Simulation summary

HSE06 at r2SCAN's lattice predicts that a pair made of a boron dopant on a gallium site and a native nitrogen interstitial (B_Ga–N_i) in wurtzite GaN (charge +2, Cs symmetry) has a mean distance from N to 2 N neighbours (for the defect's N) of 1.388 Å and a mean distance from B to 3 N neighbours (for the defect's B) of 1.460 Å.